First-principles data

## monoclinic GaIn2P3 (Cm), neutral vacancy on the P sublattice (site 1 of 6), 36-atom supercell, referenced to the pure elements
vdW-DF2 results
remark: doubtful: it includes the strain energy of another functional's geometry
formation enthalpy: 1.95 eV

## TaW3SSe7 (Pm), neutral Se vacancy (site 2 of 7), 24-atom cell, from the pure elements
r2SCAN+rVV10 results
formation enthalpy: 3.16 eV

## tetragonal Ru5Nb3B2 (P4/mbm), neutral vacancy on the Ru sublattice (4-fold site), 40-atom supercell, referenced to the pure elements
MACE-MPA-0 (machine-learned potential) results
formation enthalpy: 2.50 eV

## tetragonal Sn4AlAg3Ca2 (P-4m2), neutral Ag interstitial, 30-atom supercell, referenced to the pure elements
OFR2 results
remark: doubtful: it includes the strain energy of another functional's geometry
formation enthalpy: 1.21 eV

## La2AuZn4Al3 (P-4m2), neutral Al vacancy (5-fold site), 30-atom cell, from the pure elements
GGA-PBEsol results
formation enthalpy: 1.60 eV

## tetragonal Ir2TaTi5 (P-4m2), neutral vacancy on the Ti sublattice (site 1 of 2), 32-atom supercell, referenced to the pure elements
r2SCAN meta-GGA results
formation enthalpy: 2.85 eV

## cubic Al6GaBN8 (F-43m), neutral B-on-N antisite defect (next to 1 B), 32-atom supercell, referenced to the pure elements
GGA-PBEsol results
formation enthalpy: 5.75 eV

## Y3ZrRh4 (P4/mmm), neutral Zr vacancy, 32-atom cell, from the pure elements
r2SCAN meta-GGA results
formation enthalpy: 3.32 eV